Relaxed structures from a DFT study of the gas-phase ligand exchange TiH3Cl + BH3 → TiH4 + BH2Cl

They can include metastable forms and fragments. Learned potentials proposed many of the starting structures.

The reactants' complex (1 B, 1 Cl, 6 H and 1 Ti atoms, singlet), relaxed in ωB97X-D3(BJ):
9
pbc="F F F"
Ti -0.131 -0.182 0.845
Cl 1.377 -0.285 2.418
H -0.57 1.044 -0.562
H -0.924 -1.651 0.851
H -1.273 0.925 1.352
B 0.206 0.258 -1.185
H 0.397 0.507 -2.331
H -0.31 -0.872 -0.934
H 1.228 0.256 -0.454

An intermediate (1 B, 1 Cl, 6 H and 1 Ti atoms, singlet), relaxed in ωB97X-D3(BJ):
9
pbc="F F F"
Ti -0.792 -0.495 -0.128
Cl 1.489 -1.08 0.492
H -1.319 -0.26 -1.708
H -1.064 -2.15 0.015
H -1.949 0.07 0.955
B 1.053 0.747 0.157
H 0.545 0.706 -0.989
H 1.951 1.514 0.276
H 0.086 0.947 0.93
